At the r2SCAN-D4/SMD//B3LYP-D4 level, the aqueous cleavage of the Si-As bond of SiH2(OH)-AsH2 (a cluster model of arsenic-doped silicon) by HF2⁻ with NH4⁺ (3 additional explicit water molecules, 1 M preassociated etchant, associative pathway) (remark: this method missed its lab check) shows an overall free-energy barrier ΔG‡ (25 °C, largest climb from the reactants or any earlier minimum) of 44.6 kJ/mol and a common logarithm of the transition-state theory (TST) rate per bond per second with 1 molar pre-associated etchant at 25 °C of 5.0.

At the r2SCAN on PBEsol geometries level, randomly distributed substitutional Ru on Ni sites in AlNi in #221 (Ni-site fraction 24%, overall site fraction 11.8/100) shows an approximate Ni share of the projected DOS at the Fermi level of 71 %, an approximate Al share of the projected DOS at the Fermi level of 6 % and an approximate Ru share of the projected DOS at the Fermi level of 23 %.

At the harmonic transition-state theory on optB88-vdW//rev-vdW-DF2 level, the reaction AlH(acac)* → AlH* + acac* on Al/Ru-terminated RuAl(110) (acac: acetylacetonate) (remark: the same calculation in rev-vdW-DF2 missed its lab check on barriers; DFT didn't follow the whole path) shows a log10 of the forward rate constant in s⁻¹ at 200 °C of -4.6, a log10 of the forward rate constant in s⁻¹ at 300 °C of -1.8, a log10 of the forward rate constant in s⁻¹ at 400 °C of 0.2 and a log10 of the reverse rate constant in s⁻¹ at 300 °C, per site at unit coverages of 8.5.

At the PBEsol level, diffusion of the pair of substitutional W and a vacancy on Al sites along the Σ3 (112)[1-10] symmetric tilt grain boundary in CsCl-type IrAl (remark: not checked against measurements; may depend on the cell's width; not relaxed in its magnetic state) shows a segregation energy relative to the same defect in bulk IrAl (negative = favourable) of -0.77 eV.